Computed values

ZnC4H4Se4 in C2 / MACE-MPA-0 (machine-learned potential) / formation energy 0.0 eV/atom